DFT results

At the HSE06+D4 level, Li2S (P63/mmc) shows a calculated energy gap of 4.63 eV.